| compound | symmetry | system | theory | remark | result |
|---|---|---|---|---|---|
| cubic NiSi₂ | No. 225 | manganese incorporated on the silicon sublattice (MnSi) | PBEsol on r2SCAN geometries | not checked against measurements | solution energy (against bulk Mn and bulk Si) 0.17 eV |
| additional hafnium atom in the amorphous WSi₂ matrix | - | initially placed in the largest voids and relaxed, averaged over sites | RPBE on r2SCAN geometries | not checked against measurements; a learned potential made the glass | solution energy (against bulk Hf) -1.11 eV |
| Ti5Si3 | P63/mcm | Nb on Si's site, rich limits set by the pure elements or spontaneous vacancies, ignoring other compounds | r2SCAN | not checked against measurements | solution energy (Ti-rich, Nb from bulk Nb) 1.47 eV; solution energy (Si-rich, Nb from bulk Nb) 3.64 eV |
| additional sodium atom in the amorphous HfO₂ matrix | - | net charge +1, Fermi energy at midgap, cell average over ground-state sites | r2SCAN | not checked against measurements; a learned potential made the glass; the glass settled further in some cells | solution energy (against bulk Na) -1.56 eV; solution energy (against a free Na atom) -2.63 eV |
| hexagonal Zr | No. 194 | sodium substitutional (NaZr) | PBEsol on r2SCAN geometries | not checked against measurements | solution energy (against bulk Na) 1.66 eV |
| an extra Pt atom in amorphous Si2N2O | - | charge +1, Fermi level at mid-gap, mean over cells' lowest sites | HSE06 on r2SCAN geometries | not checked against measurements; a learned potential made the glass; the guest binds to a flaw of the glass in some cells | solution energy (against a free Pt atom) -2.01 eV |
| hexagonal AlV₂C | No. 194 | germanium incorporated on the vanadium sublattice (Ge_V) | r2SCAN | not checked against measurements | solution energy (against bulk Ge and bulk V) 4.13 eV |
| cubic Ni₃Si | No. 221 | bound Br–vacancy pair, with the vacancy on the Ni site,, Br coordinated by 11 Ni and 1 Si, one Si displaced from its site onto the Ni sublattice, vacancy formation energy included, Br referenced to Br₂ gas and removed Ni to elemental Ni | PBEsol on rescaled r2SCAN geometries | not checked against measurements | solution energy (without zero-point energy) 4.40 eV; solution energy (with zero-point energy from r2SCAN) 4.41 eV |
| AuAl2 | Fm-3m | Ge on Al's site, rich limits set by the pure elements or spontaneous vacancies, ignoring other compounds | r2SCAN | not checked against measurements | solution energy (Au-rich, Ge from bulk Ge) 0.28 eV; solution energy (Al-rich, Ge from bulk Ge) 1.01 eV |
| cubic Al₂Pt | No. 225 | bismuth incorporated on the platinum sublattice (BiPt) | RPBE on r2SCAN geometries | not checked against measurements | solution energy (against bulk Bi and bulk Pt) 3.22 eV |
| additional lanthanum atom in the amorphous Ru₇₀Ta₃₀ matrix | - | initially placed in the largest voids and relaxed, averaged over sites | RPBE on r2SCAN geometries | not checked against measurements; a learned potential made the glass | solution energy (against bulk La) 1.04 eV; solution energy at the easiest hop's saddle (against bulk La) 3.29 eV |
| cubic Ta | No. 229 | bromine at an interstitial site (Brᵢ), lowest-energy site, Br coordinated by 6 Ta, Br from HBr with H₂ released | r2SCAN | not checked against measurements | solution energy (without zero-point energy) 4.28 eV; solution energy (with zero-point energy) 4.30 eV |
| cubic AlMo₃ | No. 223 | calcium incorporated on the molybdenum sublattice (CaMo) | PBEsol on r2SCAN geometries | not checked against measurements | solution energy (against bulk Ca and bulk Mo) 3.23 eV |
| cubic Ni | No. 225 | Br–vacancy complex, ferromagnetic state, 12-fold Ni-coordinated Br, including the cost of creating the vacancy, HBr as Br source and H₂ as by-product | r2SCAN on rescaled RPBE geometries | not checked against measurements; this functional tends to overestimate metals' moments | solution energy (without zero-point energy) 3.33 eV; solution energy (with zero-point energy from RPBE) 3.32 eV |
| hexagonal Hf | No. 194 | lithium at an interstitial site (Liᵢ) | optB86b-vdW on r2SCAN geometries | not checked against measurements | solution energy (against bulk Li) 2.87 eV |
| additional cobalt atom in the amorphous Nb₂O₅ matrix | - | q = 0, ensemble mean over amorphous models, lowest-energy site in each | HSE06 on r2SCAN geometries | not checked against measurements; a learned potential made the glass; charge or spin leaves the guest in some cells; an electronic state is unsure | solution energy (against a free Co atom) -2.52 eV |
| hexagonal MoC | No. 187 | rhenium incorporated on the molybdenum sublattice (ReMo) | RPBE on r2SCAN geometries | not checked against measurements | solution energy (against bulk Re and bulk Mo) 0.04 eV |
| an extra Zn atom in amorphous SrTiO3 | - | charge 0, mean over cells' lowest sites | DD-PBE0 on r2SCAN geometries | not checked against measurements; a learned potential made the glass | solution energy (against a free Zn atom) 0.64 eV |
| Ti2AlC | P63/mmc | Re on Al's site | optB86b-vdW on r2SCAN geometries | not checked against measurements | solution energy (against bulk Re and bulk Al) 2.00 eV |
| tetragonal Nb₄N₃ | No. 139 | indium incorporated on the niobium sublattice (InNb), lowest-energy inequivalent site | RPBE on r2SCAN geometries | not checked against measurements | solution energy (against bulk In and bulk Nb) 3.59 eV |
| cubic AlNi | No. 221 | scandium incorporated on the aluminum sublattice (ScAl) | optB86b-vdW on r2SCAN geometries | not checked against measurements | solution energy (against bulk Sc and bulk Al) 0.42 eV |
| interstitial Mn impurity in carbon-doped silicon oxide (SiCOH) with 2 CH3 per 3 Si | - | net charge +2, Fermi energy at midgap, cell average over ground-state sites | r2SCAN | not checked against measurements; the glass is a bond-switching model | solution energy (against bulk Mn) 2.57 eV; solution energy (against a free Mn atom) -0.65 eV |
| TiSi | Pnma | Li on Si's site, rich limits set by the pure elements or spontaneous vacancies, ignoring other compounds | RPBE on r2SCAN geometries | not checked against measurements | solution energy (Ti-rich, Li from bulk Li) 0.50 eV; solution energy (Si-rich, Li from bulk Li) 1.98 eV |
| trigonal Ta₂N | No. 162 | rhodium incorporated on the tantalum sublattice (RhTa) | optB86b-vdW on r2SCAN geometries | not checked against measurements | solution energy (against bulk Rh and bulk Ta) 2.12 eV |
| orthorhombic ZrSi₂ | No. 63 | platinum incorporated on the zirconium sublattice (PtZr) | r2SCAN | not checked against measurements | solution energy (against bulk Pt and bulk Zr) 2.45 eV |
| tetragonal IrO₂ | No. 136 | calcium incorporated on the iridium sublattice (CaIr) | PBEsol on r2SCAN geometries | not checked against measurements | solution energy (against bulk Ca and bulk Ir) -3.35 eV |
| tetragonal AlTiN₂ | No. 141 | bromine at an interstitial site (Brᵢ), ground-state site, Br displaces host N from its site, NN shell 3 Al/3 Ti/8 N, ejected N off the lattice, Br from gaseous Br₂ | r2SCAN | not checked against measurements; the small cell strains the interstitial, raising its energy | solution energy (without zero-point energy) 10.01 eV; solution energy (with zero-point energy) 10.05 eV |
| an extra Mo atom in amorphous Zr2Al2O7 | - | charge +5, Fermi level at mid-gap, mean over cells' lowest sites | DD-PBE0 on r2SCAN geometries | not checked against measurements; a learned potential made the glass | solution energy (against a free Mo atom) -4.60 eV |
| orthorhombic RhSi | No. 62 | bound Br–vacancy pair, with the vacancy on the Si site,, Br with 6 Rh and 4 Si neighbors, incl. vacancy formation, μ_Br from HBr with H₂ released, μ_Si from pure Si | r2SCAN+rVV10 on rescaled r2SCAN geometries | not checked against measurements | solution energy (without zero-point energy) 3.77 eV; solution energy (with zero-point energy from r2SCAN) 3.77 eV |
| tetragonal Al₃Nb | No. 139 | sodium incorporated on the aluminum sublattice (NaAl), lowest-energy inequivalent site | PBEsol on r2SCAN geometries | not checked against measurements | solution energy (against bulk Na and bulk Al) 2.57 eV |
| amorphous phase of La₂Si₂O₇ | - | one H2O molecule, min.-energy site, 1 cell, d(center–nearest atom) = 2.52 Å in pristine glass, min. contact d(H···O) = 1.66 Å | r2SCAN on r2SCAN+rVV10 geometries | not checked against measurements; a learned potential made the glass; for the intact gas, which may also react with the glass | solution energy (from the free gas, negative if bound) -0.87 eV |
| tetragonal WSi₂ | No. 139 | rhodium incorporated on the tungsten sublattice (RhW), Δμ_i ≤ 0 and vacancy E_f ≥ 0 as the only bounds on the rich limits, no limits from other compounds | r2SCAN | not checked against measurements; may not be converged with the cell's size | solution energy (W-rich, Rh from bulk Rh) 0.89 eV; solution energy (Si-rich, Rh from bulk Rh) -0.05 eV |